We ran HISS on Ca2Pd2Mg in Immm and found that its theoretical E_gap is 0.00 eV.

When Co2GeS4 in I-42m (cell parameters taken from Mn2GeS4) is calculated with GGA-PBEsol, the theoretical E_gap is 0.00 eV.

We ran DSH on antimony telluroiodide (SbTeI) in P3m1 and found that its theoretical E_gap is 1.24 eV. When SbTeI (phase not stated) is measured, the optical gap is 1.25 eV (along c, E parallel to c).

We ran MVS on PbHgS2 in Pmc2_1 and found that its theoretical E_gap is 1.63 eV.

When ordered GeS0.375Se0.125Te0.5 in R-3m is calculated with r²SCAN, the theoretical E_gap is 0.24 eV.

When ordered CuS0.25Se0.25Te0.5 in P3m1 (+2% (10-10) biaxial strain) is calculated with optB88-vdW, the theoretical E_gap is 0.00 eV.

We ran rVV10 on TiSnTe4 in P3m1 and found that its theoretical E_gap is 0.00 eV.

When zincblende indium phosphide is calculated with HSE, the theoretical E_gap is 1.39 eV. Measurements on it find a band gap of 1.35 eV (300 K).

We ran HSE12s on CsOsF6 in R-3m (+3.6% shear strain between [1-100] and [11-20]) and found that its theoretical E_gap is 4.33 eV.

When AlTaW4 in Cmmm is calculated with HSE, the theoretical E_gap is 0.00 eV.

We ran GGA-PBEsol on Ti10PbSi in C2/m (remark: doubtful: it relaxed to a cell whose proportions differ from the given one's by over 8%) and found that its theoretical E_gap is 0.00 eV.

We ran vdW-DF3-opt2 on SrO2 in Immm and found that its theoretical E_gap is 1.99 eV.

When NaCd2InSe3S in Cm is calculated with HSE, the theoretical E_gap is 2.02 eV.

When SnSi2 in I-4m2 (under an applied pressure of 4 GPa) is calculated with LMBJ, the theoretical E_gap is 0.70 eV.

We ran GGA-PBEsol on ordered Mg0.5Zn0.5GeP2 in I-4 and found that its theoretical E_gap is 1.12 eV.

We ran r²SCAN on rutile-type zirconium dioxide in P4_2/mnm and found that its theoretical E_gap is 4.10 eV. As measured, ZrO2 (phase not stated) has a band gap of 5.8 eV (indirect).